Simulation summary

formula	symmetry	system	theory	remark	e²qQ/h for ⁶⁹Ga [MHz]
wurtzite GaN	P63mc	Ir on Ga's site, charge -1, spin 3/2, about C3v symmetry, nucleus: Ga with 4 N at 1.93 to 1.95 Å, 6.38 Å from the atom with the most spin, mean of 6 alike	DD-PBE0 on HSE06 geometries	the sign means little, as η is near 1	-3.96